(B$_{2}$H$_{4}$Br$_{2}$)(H$_{2}$) in No. 2 by r2SCAN+rVV10 shifted to the HSE06 gap => onset of direct absorption at 1 per μm 5.20 eV, calculated onset above band gap 0.04 eV, onset of direct absorption at 10 per μm 5.48 eV, direct absorption at 589 nm 0.00 per μm, efficiency of an ideal solar cell 0.5 μm thick by direct absorption 0.0 %
cheremnykhite (Pb$_{3}$Zn$_{3}$V$_{2}$TeO$_{14}$) by r2SCAN shifted to the HSE06 gap => onset of direct absorption at 1 per μm 4.78 eV, calculated onset above band gap 0.47 eV, onset of direct absorption at 10 per μm 4.85 eV, direct absorption at 589 nm 0.00 per μm, efficiency of an ideal solar cell 0.5 μm thick by direct absorption 0.0 %